Crystal, Symmetry, Method, Volume [Å³ per atom]
alpha-Al₂S₃, -, DFT (r2SCAN), 21.9
monoclinic Sn₂Sb₂O₅, P2₁/c, DFT (r2SCAN), 15.4